DFT results

The etch step (*O)3SiF + HCl(g) + H2O(g) → (*O)2SiClF + *OH + H2O(g) (HCl breaking the Si-O back bond, with H2O as the proton's relay) on amorphous SiO2 with 4.1 OH per nm² (at the Si that starts bonded to F at 1.58, O at 1.60, O at 1.61 and O at 1.63 Å, whose 1.63 Å bond breaks, 1.45 nm² cell) was studied in r2SCAN+rVV10 (remark: this method missed its lab check on barriers; a lower path may exist; one patch of a glass that a learned potential made; one site of one small amorphous model; the reference surface relaxed to a lower form; the surface is metastable, as it has a lower form), where its activation barrier (from the adsorbed state) equals 1.15 eV, its transition-state energy (relative to the separated reactants) equals 0.08 eV, its reverse barrier (from the adsorbed products) equals 1.62 eV and its overall barrier (largest rise from any state to a later one, desorption included) equals 1.15 eV. Within HSE06-D3(BJ)//r2SCAN+rVV10, the reaction Si-H* + GeCl4 → Si-Cl* + GeHCl3 on Si(100)-(2×1):H with one H per dimer atom (slab cell with a surface area of 1.18 nm²) (remark: r2SCAN+rVV10 missed its lab check on barriers) is found to have an activation barrier (from the adsorbed state) of 1.38 eV and a transition-state energy (relative to the separated reactants) of 0.90 eV.